Calculated properties

## La$_{8}$PTe$_{4}$S$_{3}$ in R$\bar{3}$m
r2SCAN+rVV10 results
interband imaginary permittivity ε″ at 0.5 eV: 87
interband imaginary permittivity ε″ at 0.75 eV: 30
interband imaginary permittivity ε″ at 1 eV: 24
interband imaginary permittivity ε″ at 1.25 eV: 14
interband imaginary permittivity ε″ at 1.5 eV: 5.8
interband imaginary permittivity ε″ at 2 eV: 2.4

## CaIr$_{3}$B$_{2}$ in P6/mmm
r²SCAN results
interband imaginary permittivity ε″ at 3 eV: 14
interband imaginary permittivity ε″ at 5 eV: 9.3